- dissociation of adsorbed MoO₂Br₂ into adsorbed MoOBr₂ and O on H-precovered Mo(110) (10.7 H atoms per nm²), simulation cell of 1.12 nm² in the surface plane: rev-vdW-DF2 (remark: this method missed its lab check on clean surfaces' barriers; it may split as it lands; the layer rearranges into a higher form than its reference, and a lower one may exist) activation barrier from the adsorbed reactant 0.46 eV
- cleavage of CH₃ from Si(CH₃)₂(OC(CH₃)(CHC(CH₃)(O))) to form Si(CH₃)(OC(CH₃)(CHC(CH₃)(O))) on Ru(0001) (reactant and both products adsorbed): r2SCAN+rVV10//rev-vdW-DF2 (remark: the same calculation in rev-vdW-DF2 missed its lab check) activation barrier from the adsorbed reactant 0.28 eV
- reaction Rh(hfac)(CO)* → Rh(hfac)* + CO* on Rh(111), hfac: hexafluoroacetylacetonate: r2SCAN+rVV10//rev-vdW-DF2 (remark: the same calculation in rev-vdW-DF2 missed its lab check; the slab's lower magnetic state isn't used) activation barrier from the adsorbed reactant 0.48 eV
- reaction Ir(EtCp)(cod)* → Ir(cyclo[CCH2CH2CHCHCH2CH2CH])(EtCp)* + H* on Ir(111) precovered with 3.7 NH per nm², 1.61 nm² cell, cod: 1,5-cyclooctadiene: r2SCAN+rVV10//rev-vdW-DF2 (remark: the same calculation in rev-vdW-DF2 missed its lab check on clean surfaces' barriers; the search may have missed a lower arrangement of the layer) activation barrier from the adsorbed reactant 0.53 eV